Simulation summary

When MgCdZn2Se4 (magnesium cadmium zinc selenide) (P-42m, tetragonal) is calculated with GGA-PBEsol, the lowest optical phonon at the zone centre (negative if imaginary) is 51.68 cm⁻¹.
We ran HSE on SrIrGe2 (strontium iridium germanide) (R-3m, rhombohedral) and found that its lowest optical phonon at the zone centre (negative if imaginary) is -53.06 cm⁻¹.
We ran r²SCAN on LiBa4AgC2O10 (I-42m) and found that its lowest optical phonon at the zone centre (negative if imaginary) is 40.99 cm⁻¹, its mean electronic relative permittivity is 3.645, its long-wavelength refractive index (mean over directions) is 1.909 and its birefringence (extraordinary less ordinary index) is -0.099.
When chalcopyrite CuInTe2 (-1.5% (110) biaxial strain) is calculated with HSE, the lowest optical phonon at the zone centre (negative if imaginary) is 49.95 cm⁻¹.
When LaInO3 (lanthanum indium oxide) (P63/mmc, hexagonal) (uniaxial strain ε = -3% along [11-20]) is calculated with r²SCAN, the lowest optical phonon at the zone centre (negative if imaginary) is 68.45 cm⁻¹, the mean electronic relative permittivity is 4.175 and the long-wavelength refractive index (mean over directions) is 2.043.
We ran HSEsol on the Zr-Au-Al compound ZrAuAl (P63/mmc, hexagonal) (uniaxial strain ε = -1.5% along [11-20]) and found that its lowest optical phonon at the zone centre (negative if imaginary) is -128.4 cm⁻¹.
When MgCd5Te6 (C222) (+3% shear strain between [010] and [001]) is calculated with SevenNet-l3i5 (machine-learned potential), the lowest optical phonon at the zone centre (negative if imaginary) is 28.21 cm⁻¹.
When antifluorite Ca2Sn is calculated with GGA-PBEsol, the lowest optical phonon at the zone centre (negative if imaginary) is 145.6 cm⁻¹, the mean lattice thermal conductivity at 300 K is 5.286 W/(m K) and the mean lattice thermal conductivity at 300 K with a single isotope of each element is 5.419 W/(m K).